According to DFT (r2SCAN), Ba2BiLuO6 (#225) has an atomic volume of 15.5 Å³ per atom.